gaseous GeMe3(vinyl), name: trimethyl(vinyl)germane | binary-encounter-Bethe (BEB) theory on G0W0 levels//ωB97X-D3(BJ) (remark: not checked against measurements) | Maxwellian electron-impact ionization rate coefficient at Te = 2 eV: 4.5e-16 m³/s | Maxwellian electron-impact ionization rate coefficient at Te = 3 eV: 3.9e-15 m³/s | Maxwellian electron-impact ionization rate coefficient at Te = 5 eV: 2.6e-14 m³/s | Maxwellian electron-impact ionization rate coefficient at Te = 10 eV: 1.3e-13 m³/s
fluorine substituting for oxygen in amorphous indium gallium zinc oxide (In:Ga:Zn = 2:2:1), at an O site originally bonded to In at 2.05 Å, In at 2.07 Å, In at 2.14 Å, Fermi level at the conduction band minimum, against ½F2 and ½O2 | DD-PBE0 (remark: a learned potential made the glass; not checked against measurements; one site in one model) | formation energy in charge state +1: -0.76 eV
bare monoclinic ZrO2(-111), surface Zr atom (bonded to 6 O, and to O of the adsorbate; 1.2 Å below the adsorbate-free surface's top heavy atom) beside reacted SiMe3(OH) (split into C3H9OSi (on Zr) and H (on O)), coverage 0.75 per nm² | PBEsol ΔSCF on r2SCAN+rVV10 geometries (remark: its lab check passed, but had no case like this; its calibration, in a metal, may not carry over; other products may be lower; less sure for a transition metal in a compound) | Zr 3d5/2 core ionization energy (relative to the vacuum level of the surface with no adsorbate, calibrated using one experimental peak): 186.19 eV
amorphous Ga-Zn oxide (Ga:Zn = 5:1), Zn atom (neighbours O at 1.92, 1.92 and 1.96 Å; H at 1.62 Å; nearest metal Ga at 2.85 Å; 1.62 Å from the defect) at interstitial H (charge -1; as H on metal; nearest metals Zn at 1.6 Å, Ga at 1.8 Å, Ga at 2.7 Å, Ga at 2.8 Å and Ga at 2.8 Å) | LAK on r2SCAN geometries (remark: such values missed their lab check; a learned potential made the glass; usually not the lowest form at this charge; the sign means little, as η is near 1) | ⁶⁷Zn quadrupolar coupling constant C_Q: -9.1 MHz | EFG asymmetry parameter η: 0.92